{"formula": "FeRu4Ga3", "sg": "No. 139", "case": "99Ru Mössbauer effect", "xc": "r2SCAN", "isomeric shift of ruthenium referred to Ru metal [mm/s]": -0.48}
{"formula": "Ag2RuF6", "sg": "P42/mnm", "case": "99Ru Mössbauer spectrum", "xc": "r2SCAN", "isomeric shift of ruthenium referred to Ru metal [mm/s]": -0.38, "e²qQ for Ru [mm/s]": 1.60, "V_zz(Ru) [×10²¹ V/m²]": 20.7, "electric field gradient asymmetry η at the ruthenium nucleus": 0.08}
{"formula": "CoRu", "sg": "Pmma", "case": "99Ru Mössbauer spectrum", "xc": "r2SCAN", "isomeric shift of ruthenium referred to Ru metal [mm/s]": 0.02, "e²qQ for Ru [mm/s]": -0.12, "V_zz(Ru) [×10²¹ V/m²]": -1.56, "electric field gradient asymmetry η at the ruthenium nucleus": 0.40}
{"formula": "PuRuSi", "sg": "No. 62", "case": "99Ru Mössbauer effect", "xc": "r2SCAN", "isomeric shift of ruthenium referred to Ru metal [mm/s]": -0.20, "e²qQ for Ru [mm/s]": 0.29, "V_zz(Ru) [×10²¹ V/m²]": 3.74, "electric field gradient asymmetry η at the ruthenium nucleus": 0.43}
{"formula": "Mg3Ru2IrSn3", "sg": "No. 189", "case": "99Ru Mössbauer effect", "xc": "r2SCAN", "isomeric shift of ruthenium referred to Ru metal [mm/s]": -0.63, "e²qQ for Ru [mm/s]": 0.39, "V_zz(Ru) [×10²¹ V/m²]": 4.97, "electric field gradient asymmetry η at the ruthenium nucleus": 0.00}
{"formula": "HfRuIr2", "sg": "No. 123", "case": "99Ru Mössbauer effect", "xc": "r2SCAN", "isomeric shift of ruthenium referred to Ru metal [mm/s]": -0.15, "e²qQ for Ru [mm/s]": 0.14, "V_zz(Ru) [×10²¹ V/m²]": 1.82, "electric field gradient asymmetry η at the ruthenium nucleus": 0.00}
{"formula": "Sc5Co4Ru", "sg": "No. 123", "case": "99Ru Mössbauer effect", "xc": "r2SCAN", "isomeric shift of ruthenium referred to Ru metal [mm/s]": -0.06, "e²qQ for Ru [mm/s]": 0.16, "V_zz(Ru) [×10²¹ V/m²]": 2.04, "electric field gradient asymmetry η at the ruthenium nucleus": 0.00}
{"formula": "HfRuGa", "sg": "No. 189", "case": "99Ru Mössbauer effect", "xc": "r2SCAN", "isomeric shift of ruthenium referred to Ru metal [mm/s]": -0.29, "e²qQ for Ru [mm/s]": 0.59, "V_zz(Ru) [×10²¹ V/m²]": 7.55, "electric field gradient asymmetry η at the ruthenium nucleus": 0.07}